DFT results

tetragonal Rb$_2$Cd$_2$AsBi (P4mm, #99); DFT (PBEsol); arithmetic mean of the Voigt and Reuss shear moduli 12.40 GPa; E$_{VRH}$ 31.34 GPa; elastic constant C$_{11}$ 49.26 GPa; elastic constant C$_{12}$ 11.40 GPa; elastic constant C$_{13}$ 13.10 GPa; elastic constant C$_{33}$ 29.66 GPa
trigonal Ba$_3$ZnTaNbO$_9$ (P3m1, #156); hybrid DFT (HSE06); theoretical minimum direct band gap 4.897 eV
ZrS (P-62m); SCAN; density of states N(E) averaged over approximately E$_F$ ± 0.2 eV 0.285 states/eV per atom
Au7Ge (Fm-3m); sX-LDA; theoretical band gap 0.0 eV